Calculated properties

AMSET without the carriers' screening of phonons (r²SCAN's bands fitted to HSE06's, with spin-orbit coupling) run on NaMg4P3 (space group R-3m) finished: AMSET electron drift mobility at T = 900 K = 11 cm²/(V s), maximum n-type power factor at 900 K (AMSET) = 15.2 μW/(cm K²), AMSET-predicted Seebeck coefficient α at 900 K for 10¹⁹ cm⁻³ electron doping = -462 μV K⁻¹, peak n-type ZT at 900 K with an assumed lattice thermal conductivity = 0.85, μe (AMSET, 900 K, second-best axis) = 16 cm²/(V s), inverse electron lifetime due to polar phonons in the impurity-free crystal at 900 K = 351.7 per ps
AMSET without the carriers' screening of phonons (r²SCAN's bands fitted to HSE06's, with spin-orbit coupling) run on In2Ge2O7 (space group Fd-3m) finished: AMSET electron drift mobility at T = 900 K = 18 cm²/(V s), maximum n-type power factor at 900 K (AMSET) = 2.3 μW/(cm K²), AMSET-predicted Seebeck coefficient α at 900 K for 10¹⁹ cm⁻³ electron doping = -247 μV K⁻¹, peak n-type ZT at 900 K with an assumed lattice thermal conductivity = 0.17, μe (AMSET, 900 K, second-best axis) = 18 cm²/(V s), inverse electron lifetime due to polar phonons in the impurity-free crystal at 900 K = 367.8 per ps
AMSET without the carriers' screening of phonons (r²SCAN's bands fitted to HSE06's, with spin-orbit coupling) run on Lu2UO6 (space group P321, no. 150), temperature: 900, bands: hse06, carriers: electrons, doping: 19 finished: AMSET electron drift mobility at T = 900 K = 0.0 cm²/(V s), μe (AMSET, 900 K, second-best axis) = 0.0 cm²/(V s), Fröhlich scattering fraction for electrons in the impurity-free crystal at 900 K = 8 %, inverse electron lifetime due to polar phonons in the impurity-free crystal at 900 K = 3.1 per ps, μn from AMSET at 900 K and 10¹⁹ electrons/cm³ = 0.0 cm²/(V s), electrical conductivity at an electron concentration of 10¹⁹ cm⁻³ and 900 K (AMSET) = 0.00 S/cm
AMSET without the carriers' screening of phonons (r²SCAN's bands fitted to HSE06's, with spin-orbit coupling) run on PbZrO4 (space group I41/a, no. 88) finished: AMSET electron drift mobility at T = 900 K = 6 cm²/(V s), maximum n-type power factor at 900 K (AMSET) = 2.3 μW/(cm K²), AMSET-predicted Seebeck coefficient α at 900 K for 10¹⁹ cm⁻³ electron doping = -334 μV K⁻¹, peak n-type ZT at 900 K with an assumed lattice thermal conductivity = 0.18, μe (AMSET, 900 K, second-best axis) = 7 cm²/(V s), inverse electron lifetime due to polar phonons in the impurity-free crystal at 900 K = 544.1 per ps